First-principles data

[HSE] SrSiAsP (space group I2_12_12_1): volume = 24.1 Å³/atom